Co₈Au (I4/mmm) | r2SCAN | mean interband ε2 from 800 to 2500 nm: 44
CsBaTaSe₄ (P2₁/m) | r2SCAN+rVV10 | field gradient Vzz (Cs): 3.23 ×10²¹ V/m² | field gradient's asymmetry (Cs): 0.23 | quadrupole coupling size (Cs): 0.268 MHz | highest NQR line (Cs): 0.057 MHz | field gradient Vzz (Ba): -6.46 ×10²¹ V/m² | field gradient's asymmetry (Ba): 0.89
Yb4Ni10Ga21 (C2/m) | r2SCAN | mean Bader charge (Yb): 1.36 e | mean Bader charge (Ni): -0.63 e | mean Bader charge (Ga): 0.04 e
ReAl₆ (Cmcm) | r2SCAN | mean Bader charge (Re): -6.18 e | mean Bader charge (Al): 1.03 e